{"formula": "Cd-doped wurtzite ZnO with Cd on 8.33% of cation sites", "case": "(0001) film, equibiaxial strain -1%, one SQS realization (Zn44Cd4O48), single polarization domain", "xc": "DFT-LDA", "remark": "the same calculation in r2SCAN+rVV10 missed its lab check", "d33,f (clamped film, out-of-plane) [pm/V]": 5.03}
{"formula": "wurtzite ZnS with Ca on 25% of the cation sites", "case": "stress-free, one quasi-random Zn36Ca12S48 cell, single domain", "xc": "HSE", "remark": "not checked against measurements", "d33,f (clamped film, along c) [pm/V]": 12.05}
{"formula": "ZrO2:Sn (Pca2₁, Sn on 6.25% of cation sites)", "case": "coherently strained (111) film, +2% biaxial, disorder represented by one Zr30Sn2O64 quasirandom cell, single ferroelectric domain, 1-axis long, 3-axis parallel to the fluorite-referenced polarization", "xc": "DFT-LDA", "remark": "not checked against measurements", "d33,f (clamped film, out-of-plane) [pm/V]": -0.86}
{"formula": "Cd-doped wurtzite ZnS with Cd on 50% of cation sites", "case": "zero stress, single Zn24Cd24S48 SQS, monodomain state", "xc": "DFT-LDA", "remark": "not checked against measurements", "d33,f (clamped film, along c) [pm/V]": 2.68}
{"formula": "Nd-doped polar orthorhombic ZrO2 (Pca2₁) with Nd on 6.25% of cation sites and charge-compensating vacancies on 1.56% of O sites", "case": "coherently strained (111) film, +2% biaxial, disorder represented by one Zr30Nd2O63 quasirandom cell, single ferroelectric domain, 1-axis long, 3-axis parallel to the fluorite-referenced polarization", "xc": "r²SCAN", "remark": "not checked against measurements", "d33,f (clamped film, out-of-plane) [pm/V]": -0.52}